DFT results

According to ωB97M-V/SMD//B3LYP-D4 with no outer waters, the aqueous [Fe(NH2OH)2(H2O)4]²⁺ ion (octahedral, quintet, ligand bound by 1 O on N and 1 amine N, protonated at O on N and amine N; ligand, in any protonation state: hydroxylamine) has an intrinsic atomic orbital charge on Fe of 1.41 e, a mean intrinsic atomic orbital charge per NH2OH ligand of 0.11 e, a mean intrinsic atomic orbital charge per water ligand of 0.09 e, an intrinsic atomic orbital charge on the most positive H of 0.437 e and a spin population on Fe of 3.77.